First-principles data

MgScHfFe (P4mm), (110) surface, 8.6 Å film by DFT (r2SCAN) => density of states within about 0.2 eV of the Fermi level 0.679 states/eV per atom
Hf2BiNaO6 (#12), Nb dopant on a Hf site (Nb_Hf), on 1 of 6 sublattice sites by r2SCAN+D3(BJ) (remark: doubtful: it includes the strain energy of another functional's geometry) => substitution energy 2.57 eV
GaCu2Y3Mg3 (#189) by WC => density of states within about 0.4 eV of the Fermi level 0.738 states/eV per atom
HfZrMoIr (F-43m) by r2SCAN+SOC => density of states within about 0.4 eV of the Fermi level 0.783 states/eV per atom
AlGa3BAs5 (#8), Si dopant on a Ga site (Si_Ga) (site 2 of 3), on 1 of 15 sublattice sites by DFT (r2SCAN) => substitution energy 1.53 eV
ZrSnBr6 (#12), atomically thin sheet, 2L by DFT (LDA) => electron affinity 4.67 eV
Y2BiTe (R-3m), I substituting for Te, 1 in 7 by DFT (LDA) (remark: doubtful: it includes the strain energy of another functional's geometry) => substitution energy 0.85 eV
Al4Cu2AgIr (#156), neutral Al on the Ir site (Al_Ir), 32 atoms/cell by DFT (r2SCAN) => mean outward shift of the defect site's first shell of neighbours 0.043 Å, largest shift of a host atom 0.238 Å
Mg2LaSnGe (I4mm) by MS-PBEl (remark: doubtful: it includes the strain energy of another functional's geometry) => energy of formation -0.54 eV/atom
Ga4In3Ge2(10-10) slab (#189), 6.3 Å thick layer by SevenNet-l3i5 (machine-learned potential) => surface energy 0.32 J/m2
Fe3PtNi4 (R-3m) by r2SCAN+rVV10 => density of states within about 0.4 eV of the Fermi level 0.773 states/eV per atom, spin polarisation near the Fermi level -66.36 %, largest spin moment on one atom 3.061 μB
In2Ge2O7 (Fd-3m), Sc substituting for In, 1 in 8 by SG4 => substitution energy -4.80 eV
RhKTe2(10-10) slab (#164), 17.7 Å thick layer by TM => electron affinity 3.63 eV
H2Al2TeSeO10 (#5) by DFT-PBEsol (remark: doubtful) => hole mass (harmonic mean over directions) 3.229 m_e
SnNiCuAg (#40) by DFT-PBEsol => energy of formation -0.02 eV/atom
ordered W0.375Mo0.625 (#25), Cr dopant on a Mo site (Cr_Mo) (site 4 of 5), x_Cr = 20% by mBEEF => density of states within about 0.4 eV of the Fermi level 0.550 states/eV per atom
La5As4Bi (R-3m), (11-20) surface, 8.7 Å film by DFT (r2SCAN) => surface energy 1.08 J/m2
PtV2Se6 (C2/m), sheet, 2 layers by HSE06+D3(BJ) => work function 5.51 eV
Fe2Ga3 (P-3m1) by DFT-PBEsol => density of states within about 0.2 eV of the Fermi level 0.667 states/eV per atom, spin polarisation near the Fermi level -57.65 %, shear modulus (Hill average) 61.98 GPa, Young's modulus (Hill average) 159.2 GPa, elastic constant C11 206.4 GPa, elastic constant C12 107.0 GPa
Mo3Nb2Ta (#51), neutral Ta on the Mo site (Ta_Mo) (site 2 of 3), 24 atoms/cell by r2SCAN+SOC => density of states within about 0.4 eV of the Fermi level 0.771 states/eV per atom
MoMgCa2O6 (#225) by PET-MAD-S 1.6 (machine-learned potential) => shear modulus (Hill average) 83.65 GPa, Young's modulus (Hill average) 210.3 GPa, elastic constant C11 277.4 GPa, elastic constant C12 77.90 GPa, elastic constant C44 74.36 GPa, highest zone-centre vibration of the computed cell 889.9 cm⁻¹
ordered Cd0.4Zn0.6Se0.3S0.1Te0.6 (#8) by DFT (r2SCAN) => mean distance from S to its 4 nearest neighbours 2.526 Å, mean distance from Se to its 4 nearest neighbours 2.605 Å
Pt2TiScCa(100) slab (#119), 8.7 Å thick layer by r2SCAN+SOC => work function 3.42 eV
Ti2HfGe2 (#127) by vdW-DF2 => density of states within about 0.4 eV of the Fermi level 0.760 states/eV per atom